Calculated properties

Crystal, Symmetry, System, Theory, Remark, Result
MgZn3S3Te, P3m1, on the lattice of CdZn3S3Te, HSE06, -, theoretical energy band gap 0.97 eV
Ga4Al3N3Sb4, R3m, -, LDA, doubtful: it includes the strain energy of another functional's geometry, E_f -0.01 eV per atom